DFT results

crystal  space group  functional  volume [Å³/atom]
orthorhombic As2 Cd1 Si1  Pna2₁  r²SCAN  24.0
cubic Bi12 O20 Te1  I23  GGA-PBEsol  16.3
orthorhombic Li11 N36 Zr24  Pmmm  r²SCAN  11.9
Li3Ni3TaO7  R3  r2SCAN+U+rVV10  9.0
rhombohedral C4 Hf2 Lu1 Ta1  R3̄m  r²SCAN  12.5
AgInZrF8  Cc  r²SCAN  13.6
monoclinic Al2 Hg1 Mg2 Se6  C2  r²SCAN  26.4
orthorhombic B1 Cu1 Mg2 S4  Pmn2₁  r²SCAN  18.2
rhombohedral In2 Sc1 Se4  R3̄m  rev-vdW-DF2  27.7
orthorhombic Rh1 Se3 Y4  Cmmm  r²SCAN  24.3
tetragonal Co1 Ge1 O4  I4₁md  r²SCAN  8.9
Ir3Si5  P21/c  r²SCAN  14.8
orthorhombic Cs1 Cu1 Se3 Te1 Y2  Cmcm  r2SCAN+rVV10  28.3
triclinic Li1 Mg3 O16 Si1 Ti7  P1  r2SCAN+U  10.8
monoclinic Bi7 Mo1 N8 O32  Cm  r2SCAN+rVV10  12.6
rhombohedral C8 Na3 O8 Zr12  R3̄m  GGA-PBEsol  13.0